Simulation summary

| compound | symmetry | case | theory | MLIP migration energy for vacancy-mediated Be diffusion along the most favorable pathway [eV] |
|---|---|---|---|---|
| BaBe5P4 | P-1 | ion: Be, by: vacancy, directions: 1 | a learned potential (on structures that it relaxed and DFT didn't) | 1.08 |